First-principles data

| crystal | symmetry | case | method | remark | result |
|---|---|---|---|---|---|
| the gas-phase ion-pair formation e⁻ + SnCl4(thf) → SnCl3(thf)⁺ + Cl⁻ + e⁻ | - | thf: tetrahydrofuran | ωB97M-V//ωB97X-D3(BJ) | not checked against measurements | thermodynamic threshold energy at 0 K 6.61 eV |
| adlayer of iPr-dad on Si-terminated NiSi2(111) | - | 1.54 nm² cell, iPr-dad: 1,4-diisopropyl-1,4-diazabutadiene | rev-vdW-DF2 | the surface itself rearranges; a forced packing, past saturation | work function at a coverage of 2.6 per nm² 3.43 eV; average Bader charge per adsorbate at a coverage of 2.6 nm⁻² -1.33 e; work function at a coverage of 3.3 per nm² 2.75 eV; average Bader charge per adsorbate at a coverage of 3.3 nm⁻² -1.24 e |
| anatase TiO2 | I41/amd | Sn on Ti's site, in its lowest form at each charge | r2SCAN | not checked against measurements | algebraically smallest eigenvalue of P<sub>ij</sub>, the elastic dipole tensor, in the 0 charge state (positive if the crystal expands) 8.8 eV; intermediate eigenvalue of the elastic dipole tensor in charge state 0 (positive for lattice expansion) 9.0 eV; largest principal value of the elastic dipole tensor in charge state 0 (positive for lattice expansion) 9.0 eV |
| the aqueous equilibrium H2P2O7²⁻ ⇌ HP2O7³⁻ + H⁺ | - | ligand, in any protonation state: pyrophosphate | PBE0-D3(BJ)/SMD//B3LYP-D4 with no outer waters and a literature proton hydration energy | the same calculation in ωB97M-V/SMD missed its lab check; the method's mean absolute error on like measurements is 3.8 log units | negative base-10 logarithm of the acid dissociation constant at 25 °C 12.8 |
| Cl-covered Si(111) | - | reaction H(g) + Cl* → HCl(g) (abstraction by a radical) at a surface Si atom, 1.15 nm² cell | RPBE//r²SCAN+rVV10 | r2SCAN+rVV10 missed its lab check on barriers | activation barrier relative to the adsorbed state 0.20 eV; apparent activation energy (TS relative to the separated reactants) 0.25 eV; energy barrier of the reverse surface reaction, from adsorbed products 1.01 eV; E<sub>a</sub>,overall incl. desorption (largest energy increase from any state to a later one) 0.25 eV |
| Si dangling bond (backed by two Si and one Ge) with added H near the interface of SiO2 on Si0.75Ge0.25(110) strained to Si | - | 0.9 Å from interface 2 on the Si<sub>0.75</sub>Ge<sub>0.25</sub> side | HSE06 | one site in one model; a lower structure may be missing; this method missed its lab check | binding energy (positive if bound) relative to interstitial H 9.5 Å into the Si0.75Ge0.25 (Fermi level at the VBM of Si0.75Ge0.25) 2.15 eV; binding energy (positive if bound) relative to interstitial H 9.5 Å into the Si0.75Ge0.25 (Fermi level at mid-gap of Si0.75Ge0.25) 2.60 eV; binding energy (positive if bound) relative to interstitial H 9.5 Å into the Si0.75Ge0.25 (Fermi level at the CBM of Si0.75Ge0.25) 2.21 eV |
| Si segregated to the Σ3 (111)[1-10] symmetric tilt GB in body-centred cubic Mo | - | on Mo sites, solute coverage 2.91 atoms/nm² | r2SCAN | - | closest Si-Mo approach 2.41 Å; Q<sub>Bader</sub> of solute Si -0.61 e; Δδ<sub>n</sub> (normal expansion, relative to clean GB) -0.13 Å |
| amorphous Ga-Zn oxide (Ga:Zn = 1:5) | - | O atom (bonded to 1 Ga and 3 Zn; 3.85 Å from the defect) at an O vacancy (charge 0; the missing O was bonded to 1 Ga and 2 Zn; nearest metals Ga at 1.6 Å, Zn at 1.7 Å, Zn at 2.4 Å, Zn at 2.8 Å and Zn at 2.8 Å) | HSE06 on r²SCAN geometries | such values missed their lab check; a learned potential made the glass | C_Q(¹⁷O) -3.17 MHz |
| gas-phase reaction AlCpI2 → AlCpI + I | - | - | a collision-limit estimate on ωB97M(2)//PBE0-D3(BJ) with Lindemann falloff | not checked against measurements | upper-limit log10 k (k in s⁻¹) at 300 °C with 100 Pa of N<sub>2</sub> as bath gas -11.6 |
| hexagonal tantalum nitride | No. 187 | structure type WC, [2-1-10] tensile test at a constant 8 GPa confining pressure, otherwise relaxed, stress and strain zeroed after hydrostatic loading | r2SCAN | - | strain enthalpy at 1% tensile strain 2.0 meV/atom; strain enthalpy at 2.5% tensile strain 12.3 meV/atom; strain enthalpy at 5% tensile strain 47.3 meV/atom; strain enthalpy at 7.5% tensile strain 101.5 meV/atom; strain enthalpy at 10% tensile strain 171.3 meV/atom; strain enthalpy at 12.5% tensile strain 253.6 meV/atom |
| non-crystalline InGaZnO<sub>4</sub> | - | O atom (bonded to 1 In, 1 Ga and 2 Zn at 1.97 to 2.16 Å), pristine structure from quench run 7 | r2SCAN | such values missed their lab check; a learned potential made the glass | C_Q(¹⁷O) -1.91 MHz; quadrupole asymmetry parameter η 0.64 |
| [PdCl<sub>2</sub>(H<sub>2</sub>O)<sub>2</sub>](aq) | - | square-planar geometry, singlet state | ωB97M-V/SMD//B3LYP-D4 with no outer waters | - | E(HOMO) -9.713 eV; LUMO level (possibly a diffuse orbital) -0.798 eV; implicit-solvent free energy of solvation -125.6 kJ mol⁻¹; dipole moment 13.08 D |